| formula | space group | theory | result |
|---|---|---|---|
| ordered Na0.5K2.5P | P3m1 | DFT-HSE06 | CBM effective mass 0.16 mₑ |
| NiPd4In | Cmmm | PET-OMat-S (machine-learned potential) | lowest zone-centre optic mode frequency (negative when imaginary) 112.8 cm⁻¹ |